{"formula": "dried amorphous SiO2, with strained, exposed Si and 1.4 free OH per nm²", "case": "reaction HfCl4 → HfCl3* + Cl* at a full inhibitor layer of aniline (bound by aniline → C6H6N* + H*; 1.4 per nm²), less one molecule per cell,, 1.45 nm² cell, gas at 10 Pa", "xc": "transition-state theory on HSE06-D3(BJ)//r²SCAN+rVV10", "remark": "not checked against measurements; one patch of a glass that a learned potential made; the slab has a lower form; with estimated vibrations", "log10 of the site-normalised net rate (s⁻¹) at 150 °C, parallel reactions not considered": 4.2, "log10 of the site-normalised net rate (s⁻¹) at 250 °C, parallel reactions not considered": 4.1, "log10 of the site-normalised net rate (s⁻¹) at 350 °C, parallel reactions not considered": 4.1}
{"formula": "cubic AlIr", "sg": "Pm-3m, no. 221", "case": "self-supporting film (orientation (110), thickness 0.64 nm), 3 monolayers, 300 K, transport along [001]", "xc": "PBEsol + non-self-consistent spin-orbit coupling on rescaled r²SCAN geometries", "remark": "not checked against measurements", "width-normalized ballistic conductance [G₀/nm]": 8.55, "area-normalized ballistic conductance [×10¹⁵ S/m²]": 1.04, "(G_bal/A)/(G_bal/A)_bulk": 3.20, "σ/σ_bulk (same constant τ)": 2.69}
{"formula": "dissociation of gaseous GaH(NH2)2⁺ into Ga(NH2)2 and H⁺", "xc": "ωB97M-V//ωB97X-D3(BJ)", "remark": "not checked against measurements", "reaction energy for dissociation at 0 K [eV]": 8.09}
{"formula": "gaseous V(iPr)4", "xc": "ωB97M-V//PBE0-D3(BJ)", "spin multiplicity of the ground state": 2}
{"formula": "O vacancy near the interface of SiO2 on Si0.5Ge0.5(001) strained to Si", "case": "site with bonds to 2 Si in the amorphous SiO2 layer, 2.1 Å from interface 2, E_F at the top of the Si0.5Ge0.5 valence band, with respect to O2 molecules", "xc": "DFT (r2SCAN)", "remark": "one site in one model; not checked against measurements", "defect formation energy in charge state 0 [eV]": 6.11}
{"formula": "amorphous Al2O3 surface bearing 7.2 OH groups per nm²", "case": "MoF6 adsorbed on a full inhibitor layer of ethanol (bound by EtOH + OH* → C2H5O* + H2O; 5.4 per nm²), less one molecule per cell,, A = 1.11 nm² per cell", "xc": "r²SCAN+rVV10", "remark": "one patch of a glass that a learned potential made; the slab has a lower form", "minimum F(molecule)–Al(surface) distance [Å]": 1.99, "z-position of the precursor Mo relative to the top heavy atom of the undisturbed layer [Å]": -0.1, "Bader charge of the adsorbate [e]": -0.49}
{"formula": "nitrogen-on-oxygen substitutional defect in InGaZnO4 (amorphous, low density, 5.24 g/cm³)", "case": "3-fold O site, pre-defect distances 1.81/1.85 Å to Ga and 2.01 Å to Zn", "xc": "DD-PBE0", "remark": "a learned potential made the glass; not checked against measurements, and a related check on crystals missed; a single hole may be bound too weakly; one site in one model; may include the glass's own relaxation; includes a lasting rearrangement of the glass", "U_eff [eV]": 0.77}
{"formula": "bromine transfer from adsorbed SiBrCl2 to the Si-terminated TiSi(210) surface (b < c < a setting) to form adsorbed SiCl2", "xc": "harmonic transition-state theory on optB88-vdW//rev-vdW-DF2", "remark": "the same calculation in rev-vdW-DF2 missed its lab check on barriers", "200 °C forward rate constant, log10(k/s⁻¹)": 12.0, "300 °C forward rate constant, log10(k/s⁻¹)": 12.1, "400 °C forward rate constant, log10(k/s⁻¹)": 12.2, "base-10 logarithm of the per-site reverse rate constant in s⁻¹ at 300 °C and unit coverages": 10.8}
{"formula": "Σ33 (714)[11-2] symmetric tilt grain boundary in fcc Al", "xc": "LAK + Landauer transport", "remark": "the same calculation in r2SCAN missed its lab check", "area-specific resistance [fΩ m²]": 0.399, "R̄ [%]": 35.4, "Landauer conductance per unit area [×10¹⁵ S/m²]": 0.8876}
{"formula": "P2O5-SiO2 glass with an atomic ratio Si:P of 8:1 (model composition Si32P4O74)", "case": "reaction P-O + HF → P-F + H-O of one molecule with one P-O bond, at a representative 1.55 Å P–O bond, attacked P coordinated by 4 O, leaving O by 1 P and 1 Si, P–O–Si angle 147°", "xc": "r²SCAN+rVV10", "remark": "the glass is a bond-switching model; other bonds change too; the highest of 3 saddles; the H passes by way of another atom; a higher saddle may lie on the way", "ZPE of the transition state minus that of the free gas and the empty glass [eV]": 0.01}
{"formula": "beta-N4Si3", "case": "N vacancy, N site with Si coordination number 3 and average bond distance 1.73 Å, supercell moment 1 μB for charge +2, 0 μB for charge +1", "xc": "DFT (r2SCAN)", "remark": "one charge is never the lowest (negative U); one charge would lose its carrier to a band; from an extrapolated curve; such barriers missed their lab check, and real ones can be far lower", "nonradiative hole capture barrier in the Marcus approximation, charge state +1 before capture [eV]": 0.63}
{"formula": "gaseous TiOBr2", "case": "name: dibromooxotitanium", "xc": "PBE0-D3(BJ)//ωB97X-D3(BJ)", "remark": "not checked against measurements", "IE_v [eV]": 10.62, "IP_ad [eV]": 10.16, "vertical electron affinity (VEA) [eV]": 2.39, "AEA [eV]": 2.65, "anion vertical electron detachment energy (VEDE) [eV]": 2.94}
{"formula": "gas-phase dissociation ZnMe(vinyl) → ZnMe + C2H3", "xc": "PBE0-D3(BJ)//ωB97X-D3(BJ)", "remark": "not checked against measurements", "BDE(0 K) [eV]": 3.34}
{"formula": "amorphous In-Ga-Zn-O (In:Ga:Zn = 4:2:3)", "case": "Ga atom (bonded to 4 O; 3.97 Å from the defect) at interstitial H (charge -1; as H on metal; nearest metals Zn at 1.8 Å, In at 1.9 Å, Zn at 3.0 Å, Zn at 3.1 Å and In at 3.2 Å)", "xc": "HSE06 on r²SCAN geometries", "remark": "such values missed their lab check; a learned potential made the glass; usually not the lowest form at this charge", "⁷¹Ga quadrupole coupling C_Q (eQV_zz/h) [MHz]": 14.2}
{"formula": "interstitial H in amorphous In-Ga-Zn oxide (In:Ga:Zn = 5:1:6)", "case": "charge -1, as a hydroxyl whose O is bonded to Zn at 2.11 Å, In at 2.15 Å, with the next O 2.08 Å from H", "xc": "DFT (r2SCAN)", "remark": "a learned potential made the glass; this method's wavenumbers just missed their lab check", "O-H stretching frequency in the harmonic approximation [1/cm]": 3670, "O-H bond length [Å]": 0.968, "Q_B(H) [e]": 0.58}
{"formula": "gas-phase reaction BiH2(SiH3) → BiH2 + SiH3", "xc": "a collision-limit estimate on PBE0-D3(BJ)", "remark": "not checked against measurements", "upper bound on log10(k∞/s⁻¹) at 200 °C": -6.5, "upper bound on log10(k∞/s⁻¹) at 300 °C": -2.4, "upper bound on log10(k∞/s⁻¹) at 400 °C": 0.5}
{"formula": "substitutional C on Si sites at the (101) twin boundary in C54 TiSi2", "case": "solute coverage 1.24 nm⁻², axes a < b < c", "xc": "DFT (r2SCAN)", "remark": "not checked against measurements", "E_seg (best site, relative to the matching site in bulk TiSi2, negative if bound) [eV]": -1.58}
{"formula": "otherwise H-terminated Si(001)-2×1", "case": "band of the symmetric Si-H stretch of SiH2 bonded to Cl and Si (one mode per cell) at the reacting site after the step SiH2Cl2(g) → SiH2Cl* + Cl* (at the two atoms of one dimer (bare Si and bare Si)), in-plane cell area of 2.4 nm²", "xc": "DFT (PBEsol)", "remark": "not checked against measurements; the product may have lower forms; rough, from few k-points", "I_IR per cell (in-plane, x + y) [km/mol]": 110}
{"formula": "planar-constrained hexagonal h-ZnO with 8.33% of the cations replaced by Li and 8.33% by Ga", "case": "zero stress, one Zn40Li4Ga4O48 special quasirandom structure (SQS)", "xc": "r²SCAN+rVV10", "crystal volume per cation-sublattice site [Å^3]": 22.09, "c/a axial ratio": 1.299}
{"formula": "hydroxylated monoclinic HfO2(-111), with 2.3 terminal OH, 2.3 bridging OH and 2.3 H2O per nm²", "case": "band of the bend of OH bonded to two Hf (the higher in wavenumber of 2 such; 3 modes per cell), 1.3 nm² cell", "xc": "r²SCAN+rVV10", "remark": "such values missed their lab check in r2SCAN+rVV10", "intensity-weighted band centre (harmonic) [1/cm]": 925, "harmonic vibrational frequency upon H-to-D isotopic substitution [1/cm]": 675}
{"formula": "gaseous (tert-butylimido)tris(ethylmethylamido)tantalum (Ta(NtBu)(NEtMe)3)", "case": "C atom (bonded to N and 3 C), free molecule", "xc": "RPBE ΔSCF on r²SCAN+rVV10 geometries", "remark": "its lab check passed, but lacked some of these elements", "vacuum-referenced C 1s core-level binding energy calibrated against one experimental peak [eV]": 290.71, "ΔBE(C 1s) vs. gas-phase CH4 (reference C bonded to 4 H) [eV]": -0.13}
{"formula": "isolated N⁰–Ir⁰ atom pair", "case": "head-on approach along the lowest potential curve found, at the stated c.m. energy", "xc": "scalar-relativistic CCSD(T)", "remark": "not checked against measurements", "closest-approach distance at 300 eV [Å]": 0.666, "closest-approach distance at 1000 eV [Å]": 0.4666, "closest-approach distance at 3000 eV [Å]": 0.3147}
{"formula": "(-201) twin grain boundary of β-Ga2O3", "xc": "DFT (r2SCAN)", "radius of the largest empty sphere, measured to the nearest atom center [Å]": 1.99}
{"formula": "zinc-blende GaAs", "sg": "F-43m", "case": "Ru on Ga's site, net spin 0 μB at charge +1 and 1 μB at charge 0", "xc": "DD-r²SCAN", "remark": "such values missed their lab check", "reorganization energy in charge state +1, from the optimized geometry of charge state 0 [eV]": 0.15, "S (q = +1, from the q = 0 geometry)": 10, "effective vibrational energy ħΩ of the charge +1 state along the +1/0 configuration coordinate [meV]": 14, "reorganization energy in charge state 0, from the optimized geometry of charge state +1 [eV]": 0.16, "S (q = 0, from the q = +1 geometry)": 11, "effective vibrational energy ħΩ of the charge 0 state along the +1/0 configuration coordinate [meV]": 14}